Computed values

Formula	Symmetry	Case	Theory	Remark	Result
(100) tetragonal Cs₃H₂F surface	No. 139	4.3 Å slab	HSE06	-	distance between the top and bottom atomic planes of the slab 2.619 Å; shortest interatomic distance d_min 2.785 Å
ErH3O3	P63/m	(0001) surface, 7.0 Å film	PBEsol	not the ground state	distance between the top and bottom atomic planes of the slab 6.701 Å; shortest interatomic distance d_min 0.971 Å
hexagonal YH3O3	P63/m	(0001) surface, 8.7 Å film	HSE06	-	distance between the top and bottom atomic planes of the slab 8.537 Å; shortest interatomic distance d_min 0.959 Å
monoclinic TaMoN (tantalum molybdenum nitride)	No. 8	(010) surface plane, 5.9 Å slab	r2SCAN	doubtful: the cells may differ in a second way, such as a distortion that only some of them made, so their differences needn't come from the stated change	distance between the top and bottom atomic planes of the slab 4.897 Å; shortest interatomic distance d_min 1.894 Å
(100) orthorhombic intermetallic CrRu₃ surface	No. 44	4.0 Å slab	r2SCAN	doubtful: a missing or small moment may come from starting with too little spin, or none	distance between the top and bottom atomic planes of the slab 2.492 Å; shortest interatomic distance d_min 2.042 Å
(0001) hexagonal intermetallic Pd₂Sn₃ surface	No. 194	6.5 Å slab	r2SCAN	doubtful: the k-mesh, or the interpolation on it, may be too coarse	distance between the top and bottom atomic planes of the slab 4.460 Å; shortest interatomic distance d_min 2.660 Å
tetragonal RbKMgH₄ (rubidium potassium magnesium hydride)	No. 107	(100) surface plane, 10.1 Å slab	HSE06	-	distance between the top and bottom atomic planes of the slab 8.291 Å; shortest interatomic distance d_min 1.944 Å
(11-20) rhombohedral AgF₂H surface	No. 166	3.7 Å slab	r2SCAN	-	distance between the top and bottom atomic planes of the slab 1.930 Å; shortest interatomic distance d_min 1.139 Å
Cs2NaScH6	Fm-3m	(110) surface, 9.4 Å film	HSE06	-	distance between the top and bottom atomic planes of the slab 8.847 Å; shortest interatomic distance d_min 1.922 Å
KCuH2	C2/m	(110) surface, 4.2 Å film	PBEsol	-	distance between the top and bottom atomic planes of the slab 3.160 Å; shortest interatomic distance d_min 1.538 Å
(11-20) rhombohedral intermetallic La₄Zn₃Ga surface	No. 166	7.8 Å slab	r2SCAN	doubtful: the cell's symmetry or starting geometry may have kept it from a lower structure	distance between the top and bottom atomic planes of the slab 5.235 Å
(010) beta-SrHN surface	-	9.7 Å slab	PBEsol	-	distance between the top and bottom atomic planes of the slab 8.873 Å; shortest interatomic distance d_min 1.041 Å
(11-20) trigonal BeSrAsH surface	No. 156	9.9 Å slab	HSE06	-	distance between the top and bottom atomic planes of the slab 9.926 Å; shortest interatomic distance d_min 1.423 Å
Mg5NiZn4	P4/mmm	(110) surface, 9.0 Å film	r2SCAN	doubtful: two programs disagree under PBEsol	distance between the top and bottom atomic planes of the slab 7.337 Å; shortest interatomic distance d_min 2.558 Å
KInSbH	R3m	(11-20) surface, 6.8 Å film	HSE06	-	distance between the top and bottom atomic planes of the slab 5.111 Å; shortest interatomic distance d_min 1.804 Å
(100) orthorhombic BaH₂TeO₂F₄ surface	No. 31	16.4 Å slab	HSE06	-	distance between the top and bottom atomic planes of the slab 16.13 Å; shortest interatomic distance d_min 0.961 Å
La3Fe2N3P2	I4/mmm	(100) surface, 5.6 Å film	r2SCAN	doubtful: the cells may differ in a second way, such as a distortion that only some of them made, so their differences needn't come from the stated change	distance between the top and bottom atomic planes of the slab 3.890 Å
TbH2O2Cl	P21/m	(010) surface, 3.6 Å film	PBEsol	not the ground state	distance between the top and bottom atomic planes of the slab 4.165 Å; shortest interatomic distance d_min 0.970 Å
tetragonal Ti₂CuH₂ (titanium copper hydride)	No. 139	(100) surface plane, 9.3 Å slab	r2SCAN	-	distance between the top and bottom atomic planes of the slab 8.407 Å; shortest interatomic distance d_min 1.827 Å
(110) cubic tellurium surface	No. 221	11.1 Å slab	r2SCAN	-	distance between the top and bottom atomic planes of the slab 8.717 Å
rhombohedral RbLi₂BiCl₆ (rubidium lithium bismuth chloride)	No. 148	(11-20) surface plane, 6.6 Å slab	PBEsol	doubtful: the cells may differ in a second way, such as a distortion that only some of them made, so their differences needn't come from the stated change	distance between the top and bottom atomic planes of the slab 6.002 Å
orthorhombic SrPtH₄ (strontium platinum hydride)	No. 71	(001) surface plane, 7.0 Å slab	HSE06	-	distance between the top and bottom atomic planes of the slab 5.970 Å; shortest interatomic distance d_min 1.633 Å
(010) orthorhombic La₂LiO₃H surface	No. 71	9.3 Å slab	HSE06	-	distance between the top and bottom atomic planes of the slab 8.140 Å; shortest interatomic distance d_min 1.779 Å
(11-20) trigonal AlCaSiH surface	No. 156	10.3 Å slab	HSE06	-	distance between the top and bottom atomic planes of the slab 10.35 Å; shortest interatomic distance d_min 1.659 Å
(100) tetragonal intermetallic Ti₂Ta₅ surface	No. 139	6.5 Å slab	r2SCAN	doubtful: the cells may differ in a second way, such as a distortion that only some of them made, so their differences needn't come from the stated change	distance between the top and bottom atomic planes of the slab 5.248 Å
cubic Na₂LiRhH₆ (sodium lithium rhodium hydride)	No. 225	(110) surface plane, 10.2 Å slab	HSE06	-	distance between the top and bottom atomic planes of the slab 9.921 Å; shortest interatomic distance d_min 1.610 Å
(100) tetragonal Ca₂AsH surface	No. 129	6.5 Å slab	HSE06	-	distance between the top and bottom atomic planes of the slab 5.349 Å; shortest interatomic distance d_min 2.201 Å
Rb2MgFeH6	P-3m1	(11-20) surface, 6.0 Å film	HSE06	-	distance between the top and bottom atomic planes of the slab 4.631 Å; shortest interatomic distance d_min 1.623 Å
(110) cubic HoOH surface	No. 216	5.5 Å slab	PBEsol	-	distance between the top and bottom atomic planes of the slab 4.147 Å; shortest interatomic distance d_min 2.106 Å
(10-10) rhombohedral intermetallic Ba₂RhNi₂ surface	No. 166	3.7 Å slab	PBEsol	doubtful: a label or description may not fit the structure that was computed	distance between the top and bottom atomic planes of the slab 5.715 Å
(001) cubic dicalcium nitride hydride surface	No. 227	12.5 Å slab	HSE06	-	distance between the top and bottom atomic planes of the slab 10.18 Å; shortest interatomic distance d_min 2.317 Å